First-principles data

Formula, Symmetry, System, Functional, Surface energy [J/m2]
Ca2Zr3O8, C2/m, (111) surface, DFT (r2SCAN), 0.94
B9C2N9, Pm, (001) surface, DFT (r2SCAN), 0.06
HfTiRu4Ge2(11-20) slab, R-3m, -, DFT (r2SCAN), 2.32
Zr2GaSi3, Amm2, (106) surface, DFT (r2SCAN), 1.54
LiRhSi2O6(110) slab, C2/c, -, DFT (r2SCAN), 1.47
La6Ga2Ge(30-32) slab, P-62m, -, DFT (r2SCAN), 0.86
CsPt2Te3(101) slab, Pmmn, -, r2SCAN+rVV10, 0.27
YNi4Si(010) slab, Cmmm, ISPIN = 1, DFT (r2SCAN), 2.02
Cr2GeO5, C2/c, (31-4) surface, DFT (r2SCAN), 1.49
Li2BiAsS4(120) slab, P21, -, r2SCAN+D4, 0.39
CdGaAlSe4(100) slab, I-4, -, r2SCAN+rVV10, 0.63
Ir2Si, P4/nmm, (001) surface, DFT (r2SCAN), 1.74
Zr16Cd5Ga5N8(0001) slab, R3m, -, DFT (r2SCAN), 0.91
Cu2SeS, P-4m2, (102) surface, DFT (r2SCAN), 0.50
YPd5Hg2(101) slab, I4/mmm, -, DFT (r2SCAN), 1.22
ZnIn2SiP4(100) slab, I-4, -, r2SCAN+rVV10, 1.16
In3GaP4(110) slab, P-4m2, -, r2SCAN+rVV10, 1.03
Hg3Zn3Se4S2(110) slab, I-42d, -, DFT (r2SCAN), 0.31
LaNi4B(20-21) slab, P6/mmm, ISPIN = 1, DFT (r2SCAN), 1.81
ZrNi4Cd(331) slab, F-43m, ISPIN = 1, DFT (r2SCAN), 2.19
WPt3(001) slab, Cm, -, DFT (r2SCAN), 2.46
CaBiZnVO6(210) slab, Pnma, -, DFT (r2SCAN), 0.80
ScHf5N4(201) slab, C2/m, -, DFT (r2SCAN), 2.27
OsSiTe, Pmn21, (010) surface, r2SCAN+rVV10, 1.18
Co2TiGa(331) slab, Fm-3m, -, DFT (r2SCAN), 2.55
K2PbOTe(011) slab, P-1, -, DFT (r2SCAN), 0.14
LiAgScInO4(001) slab, P21/m, -, DFT (r2SCAN), 0.72
Cs2PdI4(100) slab, P4/mmm, -, r2SCAN+rVV10, 0.18
GdInO3, P63cm, (11-20) surface, DFT (r2SCAN), 0.98
PbB2O4(001) slab, Pbcn, -, DFT (r2SCAN), 0.16
BaYAuTe3(011) slab, Cmcm, -, r2SCAN+rVV10, 0.48
ScInO3(0001) slab, R3c, -, DFT (r2SCAN), 1.55